Computed values

When Hf2 S5 Se3 Sn2 (Cm) is calculated with MACE-MPA-0+D3(BJ) (machine-learned potential), the compression modulus is 36 GPa. We ran GGA-PBEsol on a neutral O-site vacancy (v_O) (site 1 of 3) in F5 O7 V6 (Amm2) (relative to the pure elements, supercell of 36 atoms) and found that its defect formation energy is 5.36 eV. We ran GGA-PBEsol on Al1 Co3 Fe2 (P4/mmm) and found that its mean density of states in a window of roughly ±0.4 eV centred on E_F is 0.529 states/eV per atom, its spin polarization near the Fermi level is -27.22 % and its maximum spin magnetic moment on a single atom is 2.781 Bohr magnetons. When Al1 Ga4 N3 P2 (R3m) is calculated with r²SCAN (remark: doubtful: it includes the strain energy of another functional's geometry), the ΔE_f is -0.49 eV per atom. When a C11b Hf₂Cu(001) slab (film thickness 16.5 Å) is calculated with r²SCAN, the E_vac − E_F is 3.85 eV. We ran HSE06 on the (110) surface of rock-salt BaS (Fm-3m) (13.7 Å film) and found that its CBM depth below vacuum is 1.64 eV. In the lab, BaS (cubic, Fm-3m) shows an electron affinity of 0.84 eV (800 K). When Bi1 Sb1 Sn1 Te4 (R3m) is calculated with revTPSS (remark: doubtful: it includes the strain energy of another functional's geometry), the ΔE_f is -0.23 eV per atom. We ran HSE06@PBE on a sheet of BiSb3Se4Te2 (Pm) (1 layer) and found that its theoretical smallest valence-to-conduction band gap at the same k-point is 1.584 eV.